DFT results

With GGA-PBE, we obtain for a (11-20) film of Hf (about 10 Å thick, with Nb for the outermost Hf) a calculated energy gap of 0.00 eV.